DFT results

- polar orthorhombic Hf₀.₅Zr₀.₅O₂ (space group 29) with cation-site La at 6.25% and compensating O vacancies on 1.56% of the O sublattice, (001) film at 0% biaxial strain, one quasi-random Hf15Zr15La2O63 cell, single domain, axis 1 the long one and 3 along the polarization as counted from fluorite: DFT-PBEsol (remark: not checked against measurements) elastic constant C11 343 GPa, elastic constant C22 352 GPa, elastic constant C33 353 GPa, elastic constant C23 122 GPa, elastic constant C13 111 GPa, elastic constant C12 137 GPa